DFT results

crystal  space group  case  theory  longest distance from Sr to its first shell of neighbours [Å]  change in volume [%]
SrCa2MoN4  No. 31  at 2 GPa  HSE06 hybrid DFT  2.857  -2.585